DFT results

Compound	Case	Functional	Remark	Vacuum level at the polarization's positive face minus that at its negative face [eV]
unsupported 8-cation-layer (011) slab cleaved from ferroelectric o-HfO2 (Pca21)	polar axis along c, 1 O replaced by NH on each surface per 37 Å² cell	PBEsol on r2SCAN+rVV10 geometries	not checked against measurements; it may have no barrier to the lower form; sensitive to the arrangement of H; only metastable	-1.18
a free-standing (111) film of 3 cation layers cut from polar orthorhombic (Pca21) ZrO2	polar axis c, with 4 H2O taken up on each face per 46 Å² cell	PBEsol on r2SCAN+rVV10 geometries	not checked against measurements; some molecules are loosely bound and turn easily; sensitive to the arrangement of H	-0.41
unsupported 5-cation-layer (111) slab cleaved from ferroelectric o-Hf0.5Zr0.5O2 (Pca21)	polarization along the c axis, alternating Hf/Zr layers, per 45 Å² surface cell: 1 adsorbed H2O per side, 1 H⁺ moved from the positive to the negative side	PBEsol on r2SCAN+rVV10 geometries	not checked against measurements; sensitive to the arrangement of H	0.66